Computed values

According to DFT (r2SCAN), an In atom (bonded to 6 O; to 5 O without the defect; 3.99 Å from the defect) at an O vacancy holding one H (charge -1; as H on metal; the missing O was bonded to 3 In and 1 Ga; nearest metals Ga at 1.7 Å, In at 2.0 Å, In at 2.4 Å, In at 2.7 Å and In at 2.9 Å) in amorphous In-Ga oxide (In:Ga = 1:1) (remark: not checked against measurements; a learned potential made the glass; the structure isn't a minimum in HSE06; it may ionize in a larger cell; metals trap two of the electrons, and in HSE06 such forms are almost never as stable as charge +1; without the cell's charged background, about 0.2 eV higher per unit of positive charge; with the core hole its sign may differ) has an initial-state contribution to the In 1s binding energy shift from the average over In atoms in the defect-free film of 0.46 eV and an In 1s binding energy shift without final-state effects, relative to the same atom in the absence of the defect of 0.06 eV.
At the TASK on r2SCAN geometries level, SnO2 (P42/mnm) with S on 1.04% of the O sites (5.7×10²⁰ cm⁻³) (periodic array of neutral dopants, at the undoped r2SCAN lattice, site symmetry m, no spin-orbit coupling) (remark: not checked against measurements; another form is close in energy, and other methods may prefer it) shows a dopant-induced energy shift of the lowest-lying state split from the valence-band edge of -0.049 eV, a VBM spectral weight (lowest split component) of 86 %, a dopant-induced energy shift of the second-lowest-lying state split from the valence-band edge of 0.404 eV and a share of the valence-band-edge spectral weight in the second-lowest split level of 10 %.
According to r2SCAN+rVV10, one triplet O2 molecule in amorphous phase of ZrSiO4 (at one cell's lowest site, centred 2.43 Å from the nearest atom of the undisturbed glass, closest contact O to O 2.44 Å, at rest) (remark: a learned potential made the glass; the search can miss sites where the gas takes an electron or reacts) has a highest harmonic vibrational wavenumber of the guest in the rigid glass of 1590 cm-1, a harmonic vibrational frequency of the guest's 2nd highest mode with the glass atoms frozen of 240 cm-1, a 3rd highest harmonic normal-mode frequency of the gas species with the glass network fixed of 200 cm-1, a rigid-host harmonic frequency ω of guest mode 4 (in descending order of frequency) of 170 cm-1, a rigid-host harmonic frequency ω of guest mode 5 (in descending order of frequency) of 120 cm-1 and a rigid-host harmonic frequency ω of guest mode 6 (in descending order of frequency) of 120 cm-1.
According to hybrid DFT (HSE06), Cd on Ga's site next to a vacancy of Ga in wurtzite GaN in P63mc (net spin 0 μB at charge 0 and 1 μB at charge -1, in a metastable form at charge -1) (remark: the same atoms are lower as another defect; such energies were too low in their lab check) has an E_em^vert (e⁻ capture, initial q = 0) of 0.35 eV, a vertical photoionisation energy for electron release from charge state -1 of 2.32 eV, a vertical PL energy, valence band hole captured by the defect at q = -1 of 0.89 eV and a vertical photoionization energy for hole emission from charge state 0 of 2.87 eV.
According to PBEsol ΔSCF on r2SCAN+rVV10 geometries, a Ni atom (in a molecule with no bond to the surface; bonded to 4 O) of intact adsorbed Ni(acac)2 on α-cristobalite SiO2(101) with 4.9 single silanols per nm² (coverage 0.61 per nm²) (remark: not checked against measurements; less sure for a transition metal in a compound) has a core-level Ni 2p3/2 binding-energy shift (relative to Ni bonded to 4 O in gaseous Ni(acac)2) of 0.73 eV.
According to G0W0@ωB97X-D3(BJ)//ωB97X-D3(BJ), gaseous SiF(NCO) (name: fluoro(isocyanato)silicon) has a binding energy of occupied level 1, counted from the highest, with levels of like energy grouped of 10.4 eV, a binding energy of occupied level 2, counted from the highest, with levels of like energy grouped of 12.1 eV, a binding energy of occupied level 3, counted from the highest, with levels of like energy grouped of 12.6 eV, a binding energy of occupied level 4, counted from the highest, with levels of like energy grouped of 15.9 eV, a binding energy of occupied level 5, counted from the highest, with levels of like energy grouped of 16.6 eV and a binding energy of occupied level 6, counted from the highest, with levels of like energy grouped of 16.6 eV.
At the optB88-vdW on rev-vdW-DF2 geometries level, an ordered monolayer of the thiol C4H10S (R-SH → RS* + ½ H2, R = butyl) on bare tetragonal W2N(001), of the β-Mo2N type (remark: not checked against measurements; the uncoated surface has a lower, rebuilt form; a small difference, which magnifies errors) shows an incremental reaction energy per added molecule (3.64 → 5.46 nm⁻², negative if exothermic) of -2.7 eV.
According to r2SCAN on r2SCAN+rVV10 geometries, a surface Ge atom (bonded to H and 2 Ge, and to O of the adsorbate; level with the adsorbate-free surface's top heavy atom) beside reacted RuO4 (split into GeHO3Ru (with GeH from the slab, on Ge) and O (on Ge)) on dimerized Ge(100) (2×1) with a monolayer of H, one on each dimer atom (coverage 0.78 per nm²) (remark: other products may be lower) has a ground-state QTAIM charge of Ge of 0.93 e and an atoms-in-molecules (AIM) charge on Ge with the core vacancy present and its charge counted of 0.79 e.
According to r2SCAN+rVV10, a surface Al atom (bonded to 3 N, and to C of the adsorbate; level with the adsorbate-free surface's top heavy atom) beside intact adsorbed CF2 on pristine AlN (10-10) facet (coverage 1.08 per nm²) (remark: at best metastable, as a reacted form is lower) has a smallest bond length d(Al–N) of 1.82 Å, a longest Al–N bond length of 1.91 Å and a distance from surface Al to the bonded C atom of the adsorbate of 2.14 Å.
According to DD-PBE0 on HSE06 geometries, F on O's site next to Y on Hf's site in HfZrO4 in Pc (polar orthorhombic phase, Hf and Zr in alternate (001) planes, charge +1, spin 1/2, on the O site with 2 Hf and 1 Zr at a mean 2.11 Å, about C1 symmetry, nucleus: O with 2 Zr at 2.12 to 2.17 Å, 1 O at 2.35 Å and 1 Y at 2.35 Å, with the most spin) (remark: a lower, rearranged state exists) has a ¹⁷O isotropic hyperfine coupling constant of -47.1 MHz, an anisotropic ¹⁷O hyperfine coupling constant b (A∥ = a + 2b) of -94.3 MHz, a ¹⁷O quadrupole coupling constant of -10.2 MHz and a local spin population from Voronoi analysis of 0.607 electrons.
According to PBEsol on HSE06 geometries, interstitial C (charge 0; 1.0 Å into the amorphous SiO2 from the interface; nearest its centre are C at 0.0 Å, O at 1.1 Å and C at 1.3 Å) in a stack of 4H-SiC(1-100) with an overlayer of SiO2 (remark: atoms' shifts narrowly missed their lab check; one small model of the interface; includes a wider rearrangement of the stack; atoms move off their sites) has a defect-induced initial-state O 1s core-level shift for one atom 1.1 Å from the defect center of 2.56 eV, a defect-induced initial-state C 1s core-level shift for one atom 1.3 Å from the defect center of 0.49 eV, a defect-induced chemical shift of the silicon 2p binding energy (initial state, one atom, lower-valued of 2 environments at 2.6 Å from the defect centre) of 0.57 eV, a defect-induced Si 2p core-level binding energy shift (initial-state approximation, single atom at 2.6 Å from the defect centre, higher-valued of 2 groups there) of 0.74 eV, a defect-induced initial-state O 1s core-level shift for one atom 2.7 Å from the defect center of 0.41 eV and a defect-induced initial-state O 1s core-level shift for one atom 2.8 Å from the defect center of 0.44 eV.
At the r2SCAN+rVV10//rev-vdW-DF2 level, CH3CH(CH2)NC(CH2)NCH(CH3)CH3 adsorbed on the (010) surface of NiSi with mixed Ni/Si termination (lattice parameters b < a < c) (remark: the same calculation in rev-vdW-DF2 missed its lab check; the surface itself rearranges) shows a formation energy (gas-phase references: CH4, NH3, H2) of 5.23 eV.